First-principles data

* tetragonal rutile tin dioxide, substitutional tungsten on the tin site (W_Sn), total magnetization (μB): 0 for q = +2, 1 for q = +1: DD-r²SCAN transition level ε(+1/+2) measured from the VBM 2.45 eV, transition level ε(+1/+2) measured down from the CBM 1.54 eV
* diamond cubic silicon in Fd-3m, vacancy–aluminum complex (Va_Si–Al_Si), total magnetization (μB): 0 for q = +1, 1 for q = 0: DFT (r2SCAN) (remark: such barriers missed their lab check, and real ones can be far lower) classical hole capture barrier at charge 0 from the configuration coordinate diagram 0.00 eV, ΔE_b for h⁺ capture (Marcus), initial charge state 0 0.00 eV
* clean Si0.5Ge0.5(001)-2×1, strained to the lattice of Si (−2.0%), reaction SiH2Cl2(g) → SiHCl2* + H* (dissociative adsorption; SiHCl2 goes to the Si atom and H to the Ge atom) at the two atoms of one dimer (bare Si and bare Ge), 2.36 nm² cell: transition-state theory on r²SCAN+rVV10 (remark: this method missed its lab check on barriers; one random arrangement of the alloy) lg(r/s⁻¹) per free surface site, gas → TS, 1 Torr, 400 °C 1.0, lg(r/s⁻¹) per free surface site, gas → TS, 1 Torr, 600 °C 1.1, lg(r/s⁻¹) per free surface site, gas → TS, 1 Torr, 800 °C 1.3, lg(r/s⁻¹) per free surface site, gas → TS, 1 Torr, 1000 °C 1.4, log10[k(400 °C)/s⁻¹], starting from the adsorbed state 8.8, log10[k(600 °C)/s⁻¹], starting from the adsorbed state 9.6
* Mo (110), bare, reaction [C6H5O]* + MoCl5 → Cl* + [C6H5O]MoCl4* at a full inhibitor layer of phenol (bound by phenol → C6H5O* + ½ H2; 2.6 per nm²), supercell area of 1.54 nm²: r²SCAN+rVV10 q_B(reacting O, TS) from Bader charge analysis -1.20 e, q_B(reacting Cl, TS) from Bader charge analysis -0.63 e